Crystal & Symmetry & Method & Remark & Squared Drude plasma frequency (ħω_p)² along a [eV²] & (ħω_p,b)² [eV²] & c-axis Drude plasma energy squared [eV²] \\
\hline
Ga1 Pt1 Sc1 & Pnma, orthorhombic & PBEsol & not checked against measurements & 30.4 & 20.7 & 12.7 \\